Compound; Space group; Functional; Calculated bandgap [eV]
Br12 Mg7 S1; R-3; r²SCAN+rVV10; 4.7